Simulation summary

ScGaTe3 [Cmc21]; r²SCAN+rVV10; ΔE$_{f}$ -0.90 eV atom⁻¹
potassium aurate(III) (KAuO$_{2}$) [Pmmm, orthorhombic]; r²SCAN; ΔE$_{f}$ -0.91 eV atom⁻¹
Mg$_{2}$Cu$_{3}$Zn [R-3m, rhombohedral]; r²SCAN; ΔE$_{f}$ -0.18 eV atom⁻¹
barium triselenide (BaSe$_{3}$) [P-42$_{1}$m, tetragonal]; r²SCAN; ΔE$_{f}$ -1.24 eV atom⁻¹
Ba3GaGe3 [Imm2]; r²SCAN; ΔE$_{f}$ -0.68 eV atom⁻¹
(SeOF$_{3}$)(PF$_{6}$) [Pnma, orthorhombic]; r²SCAN+rVV10; ΔE$_{f}$ -2.05 eV atom⁻¹
Ag$_{2}$ZnGeTe$_{4}$ [I-4, tetragonal]; r²SCAN; ΔE$_{f}$ -0.22 eV atom⁻¹
calcium thiocyanate (Ca(SCN)$_{2}$) [C2/c, monoclinic]; r²SCAN; ΔE$_{f}$ -0.52 eV atom⁻¹